First-principles data

We ran r²SCAN on Fe15Rh [Pm-3m] and found that its volume-normalized absorption cross section of a small nanosphere in water (400–700 nm) is 15 μm²/μm³ and its volume-normalized absorption cross section of a small nanosphere in water (700–1350 nm) is 6.1 μm²/μm³.